- HfVS4, two-dimensional crystal: DFT-PBE net magnetic moment μ 0.17 Bohr magnetons per atom